Calculated properties

compound & symmetry & theory & result \\
\hline
rhombohedral Pt-Ag-Cd compound Pt$_{2}$AgCd & R$\bar{3}$m & r2SCAN+rVV10 & magnetic moment 0.00 μB per atom \\
AgCuZnSnTe4 & I-4 & the study of doping limits (r2SCAN+rVV10, against HSE06's band edges) & n-type doping limit below the conduction-band bottom 0.19 eV; p-type doping limit above the valence-band top -0.12 eV \\
tetragonal LiCuO$_{2}$ (lithium copper oxide) & I4$_{1}$/amd & r2SCAN+U+rVV10 & shear modulus 63 GPa; Young's modulus 156 GPa \\
monoclinic Rh-Bi compound Rh$_{5}$Bi$_{8}$ & C2/m & r2SCAN+rVV10 & formation energy -0.18 eV per atom \\